At the PET-MAD-S 1.6 (machine-learned potential) level, CdHg₂ZnTeS₃ (#38) (+4.5% shear strain between [010] and [001]) shows a ΔE vs. the undeformed cell of 4.501 meV/atom and a stress in shear of 1.212 GPa.